{"formula": "nitrogen in place of oxygen plus added hydrogen close to where amorphous Al2O3 meets the (001) surface of bixbyite-phase In2O3", "case": "0.1 Å into the bixbyite In2O3 from interface 1", "xc": "HSE", "remark": "one site in one model; a metastable level; the passivant doesn't stay bonded at the defect; includes a wider rearrangement of the stack; this method missed its lab check", "E_V-referenced ε(+4/+3) of bixbyite In2O3 [eV]": 1.16, "E_V-referenced ε(+3/+2) of bixbyite In2O3 [eV]": 1.41, "E_V-referenced ε(+2/+1) of bixbyite In2O3 [eV]": 1.35}